r2SCAN meta-GGA run on amorphous indium-zinc oxide (5:1 In:Zn), In atom (bonded to 5 O; 3.56 Å from the defect) at an O vacancy holding one H (charge +1; as H on metal; the missing O was bonded to 3 In; nearest metals In at 1.9 Å, In at 2.0 Å, In at 2.1 Å, In at 3.6 Å and In at 3.7 Å) (remark: such values missed their lab check, which had only other elements; a learned potential made the glass) finished: nuclear quadrupole interaction constant C_Q(¹¹⁵In) = -416 MHz, EFG tensor asymmetry = 0.36